Q: What does Boltzmann equation in r2SCAN+U give for Li2VF6 [#136]?
A: The relative contribution of phonon coherences to the lattice thermal conductivity at 300 K (BTE, r2SCAN+U) is 19.50 % and the average phonon linewidth-to-frequency ratio at 300 K from the Boltzmann transport equation with r2SCAN+U is 6.50 %.

Q: What does Boltzmann equation in r2SCAN+U give for Fe13O15 [#2]?
A: The relative contribution of phonon coherences to the lattice thermal conductivity at 300 K (BTE, r2SCAN+U) is 20.06 % and the average phonon linewidth-to-frequency ratio at 300 K from the Boltzmann transport equation with r2SCAN+U is 3.35 %.

Task: estimate the Boltzmann equation in r2SCAN+U result for BaMn(AsO4)2 [#12].
Answer: relative contribution of phonon coherences to the lattice thermal conductivity at 300 K (BTE, r2SCAN+U) 13.00 % and average phonon linewidth-to-frequency ratio at 300 K from the Boltzmann transport equation with r2SCAN+U 3.50 %

Q: What does Boltzmann equation in r2SCAN+U give for NiSeO4 [Cmcm]?
A: The relative contribution of phonon coherences to the lattice thermal conductivity at 300 K (BTE, r2SCAN+U) is 2.00 % and the average phonon linewidth-to-frequency ratio at 300 K from the Boltzmann transport equation with r2SCAN+U is 1.60 %.